Computed values

rhombohedral Ag₃NO₃Se in R3c, platinum incorporated on the silver sublattice, 1 in 12 by rev-vdW-DF2 (remark: doubtful: it includes the strain energy of another functional's geometry) -> energy of substitution 1.4 eV
tetragonal YC2 in I4/mmm, O substituting for C, 1 in 16 by HSE06 -> energy of substitution -2.2 eV
orthorhombic Ba₂HfOS₃ in Immm, arsenic incorporated on the sulfur sublattice (next to 1 Hf), 1 in 15 by r2SCAN+rVV10 (remark: doubtful: it includes the strain energy of another functional's geometry) -> energy of substitution 3.2 eV
Fe2Co3 in I4/mmm, Ir substituting for Co (8-fold site), 1 in 15 by HSE06 (remark: doubtful: it includes the strain energy of another functional's geometry) -> energy of substitution 0.0 eV
CrAuSe4 in P2/m, Mo substituting for Cr, 1 in 4 by r2SCAN+rVV10 (remark: doubtful: it includes the strain energy of another functional's geometry) -> energy of substitution 1.1 eV
monoclinic Al₃As₂In₅Sb₆ in Pm, tellurium incorporated on the antimony sublattice (site 1 of 6), 1 in 12 by SOGGA (remark: doubtful) -> energy of substitution 0.0 eV
hexagonal AuC₂Hf₄S in P6̄m2, boron incorporated on the carbon sublattice, 1 in 8 by rev-vdW-DF2 (remark: doubtful: it includes the strain energy of another functional's geometry) -> energy of substitution 0.9 eV
KNaCdSnS4 in I-4, Ga substituting for Cd, 1 in 4 by HSE06 -> energy of substitution 1.4 eV
monoclinic Nb₄Si₅Ta₂ in C2/c, tungsten incorporated on the tantalum sublattice, 1 in 8 by r²SCAN -> energy of substitution 0.6 eV
rhombohedral potassium niobate, tantalum incorporated on the potassium sublattice, 1 in 7 by PBEsol -> energy of substitution 2.8 eV
tetragonal CuMnZn₆ in P4/mmm, iron incorporated on the manganese sublattice, 1 in 4 by r²SCAN -> energy of substitution 0.4 eV
rhombohedral MgNTi₃ in R3̄m, zirconium incorporated on the titanium sublattice, 1 in 21 by HSE06 -> energy of substitution 0.2 eV
tetragonal Co₂HfSi₂ in I4/mmm, aluminum incorporated on the silicon sublattice, 1 in 10 by MACE-MPA-0 (machine-learned potential) -> energy of substitution 1.1 eV
hexagonal BGeNb₂ in P6₃/mmc, silicon incorporated on the germanium sublattice, 1 in 8 by optPBE-vdW (remark: doubtful) -> energy of substitution 0.0 eV
D022 titanium trialuminide in I4/mmm, ruthenium incorporated on the aluminum sublattice (site 2 of 2), 1 in 27 by PET-OMat-S (machine-learned potential) -> energy of substitution 0.1 eV
orthorhombic Ag₂F₇ScZn in Imm2, copper incorporated on the zinc sublattice, 1 in 4 by PBEsol -> energy of substitution 2.5 eV
orthorhombic AlAsIn₃Sb₃ in Pmm2, cadmium incorporated on the aluminum sublattice, 1 in 4 by r²SCAN (remark: doubtful) -> energy of substitution 0.5 eV
VMoO5 in P4/n, Ge substituting for O (2-fold site), 1 in 20 by HSE06 (remark: doubtful: the cell isn't fully relaxed) -> energy of substitution 4.3 eV
famatinite Cu₃S₄Sb, titanium incorporated on the antimony sublattice, 1 in 4 by r2SCAN+SOC (remark: doubtful: it includes the strain energy of another functional's geometry) -> energy of substitution -3.6 eV
orthorhombic BaY₂O₄ (barium yttrium oxide) in Cmcm, fluorine incorporated on the oxygen sublattice (next to 2 Y), 1 in 16 by r2SCAN+D3(BJ)-ATM -> energy of substitution 0.3 eV
Ca2AlO4 in I4/mmm, Cd substituting for Al, 1 in 5 by r²SCAN (remark: doubtful) -> energy of substitution 7.8 eV
SrIr2P2 in P32, Ru substituting for Ir (site 1 of 2), 1 in 18 by PET-OMat-S (machine-learned potential) -> energy of substitution 0.0 eV
hexagonal PbS₆Ta₃ in P6₃/mcm, niobium incorporated on the tantalum sublattice (site 1 of 2), 1 in 12 by PBEsol -> energy of substitution -0.1 eV
Ta2WAl in P4/mmm, Zn substituting for Al, 1 in 8 by PBEsol -> energy of substitution 0.4 eV
tetragonal strontium hafnate in I4/mcm, bismuth incorporated on the hafnium sublattice, 1 in 8 by PBEsol (remark: doubtful) -> energy of substitution 8.6 eV
CuO₄Sn₃, phosphorus incorporated on the oxygen sublattice (next to 4 Sn) in a sheet, 1 in 16 by r²SCAN -> energy of substitution 5.3 eV
rhombohedral In₃Se₄ in R3̄m, lutetium incorporated on the indium sublattice (6-fold site), 1 in 12 by vdW-DF-C09 (remark: doubtful: it includes the strain energy of another functional's geometry) -> energy of substitution -2.5 eV
triclinic ordered Ge₆.₅Si₀.₅C in P1, lead incorporated on the germanium sublattice (site 2 of 13), 1 in 26 by r2SCAN+rVV10 -> energy of substitution 0.3 eV
tetragonal CdPb₂SnTe₄ in P4mm, bismuth incorporated on the tellurium sublattice (next to 1 Cd, 1 Pb and 4 Sn), 1 in 16 by HSE06 -> energy of substitution 1.2 eV
monoclinic Bi₂O₅Sr₂ in P2₁/c, antimony incorporated on the bismuth sublattice, 1 in 8 by MS1 (remark: doubtful: it includes the strain energy of another functional's geometry) -> energy of substitution -0.8 eV
2H-tantalum disulfide, chlorine incorporated on the sulfur sublattice, 1 in 16 by SCAN+rVV10 (remark: doubtful: the cells may differ in a second way, such as a distortion that only some of them made, so their differences needn't come from the stated change) -> energy of substitution -0.8 eV
triclinic BiBr₄Te₂ in P1̄, selenium incorporated on the tellurium sublattice (site 2 of 2), 1 in 8 by SevenNet-0+D3(BJ) (machine-learned potential) -> energy of substitution 0.0 eV